O dangling bond (backed by one Hf) near the interface of amorphous HfO2 on monolayer WS2, 2.0 Å into the amorphous HfO2 from interface 1
functional: r2SCAN+rVV10
remark: one site in one model; shallow levels aren't counted
stable defect charge at EF = EV of 1L-WS2: 0.00 e
lowest-energy charge state when the Fermi level is at the conduction band edge of the WS2 monolayer: -1 e